Computed values

| Formula | Space group | System | Method | Remark | Result |
|---|---|---|---|---|---|
| KNiRhCl₆ | P312 | - | GGA-PBEsol | - | maximum local spin moment 1.413 μ_B |
| MnAu5 | Cmmm | - | HISS | - | cell volume per atom 17.4 Å³ per atom |
| NaLaRuH6 | F-43m | - | r²SCAN | - | enthalpy of formation -0.61 eV/atom |
| YAuO₂ | P6₃/mmc | -3% uniaxial strain along [11-20] | PET-OMAD-S+D3(BJ) (machine-learned potential) | - | cell volume per atom 15.5 Å³ per atom |
| Nb7W6O30 | P3 | - | r²SCAN | without LO-TO splitting | ω_max(Γ) 953 cm⁻¹ |
| HfFeRhIn | F4̄3m | on the lattice of HfFeRhAl | r²SCAN | - | electronic density of states near the Fermi level (within about 0.2 eV) 0.123 states/eV per atom; Hill-averaged shear modulus GH 134.2 GPa; Hill Young's modulus EH 347.9 GPa; C11 431.7 GPa; C12 209.8 GPa; C44 152.4 GPa |
| CO₂-III | Cmce | at 4 GPa | r²SCAN | - | calculated bandgap energy 7.34 eV |
| InNbO4 | P2/c | +1.5% uniaxial strain along [010], other dimensions held | r²SCAN | - | mean nearest-neighbour distance 1.961 Å; smallest first-neighbour distance of niobium 1.890 Å; d_max from Nb to its first coordination shell 2.168 Å |
| La5Zn2Sn | I4/mcm | - | LDA | doubtful: it includes the strain energy of another functional's geometry | enthalpy of formation -0.34 eV/atom |
| SrCrF6 | Fm-3m | - | LDA | - | electronic density of states near the Fermi level (within about 0.2 eV) 0.970 states/eV per atom; spin polarisation near the Fermi level 100 %; maximum local spin moment 1.840 μ_B |
| ZrNi₈ | I4/mmm | no spin | GGA-PBEsol | - | calculated bandgap energy 0.00 eV |
| Pb₂Hg₂Se₃Te | P3m1 | - | HSE06 | - | calculated bandgap energy 0.44 eV |
| NaGaGeO₄ | I4̄ | - | PBEsol+D3 | - | electron band mass 0.40 m₀ |
| Mg₃AsCl₃ | Pm | - | GGA-PBEsol | - | enthalpy of formation -1.31 eV/atom |
| Sn₄Se₅ | I4/m | +3% shear strain between [100] and [001] | HSE06 | - | electronic density of states near the Fermi level (within about 0.2 eV) 0.390 states/eV per atom |
| Hf₂ZrN₂ | R3m | - | LAK | - | R at 589 nm 47.69 %; 589 nm refractive index 2.674; imaginary refractive index (589 nm) 2.636; 193 nm refractive index 2.445; imaginary refractive index (193 nm) 1.570 |